DFT results

Compound	Symmetry	Method	Remark	E_f [eV per atom]
Ga3PSb2	Imm2	PBEsol	-	-0.2
W2MoReSe8	Pm	PET-OMat-S (machine-learned potential)	doubtful: it includes the strain energy of another functional's geometry	-0.4
Sc2YAlN4	C2/m	PET-OMat-S (machine-learned potential)	-	-1.6
HfZrTi2Si8	Amm2	PET-MAD-S 1.6 (machine-learned potential)	-	-0.6
PdNiAuZn	P4222	PET-OMat-S (machine-learned potential)	-	-0.2
Ti4S2Se3Te3	P3m1	r2SCAN+rVV10+SOC	doubtful: it includes the strain energy of another functional's geometry	-1.1
Cd8Se7Te	C2/m	PBEsol	-	-0.4
ZrVS2Se2	P-3m1	PBE+D3(BJ)	-	-1.0
CoPd3Fe2	Amm2	PET-OMat-S (machine-learned potential)	-	0.0
GeSnN2	R-3m	PBE	-	0.6
VReS2Te2	P-6m2	PBEsol	doubtful: it includes the strain energy of another functional's geometry	-0.3
PbSi4C5	R3m	optB88-vdW	doubtful: it includes the strain energy of another functional's geometry	0.2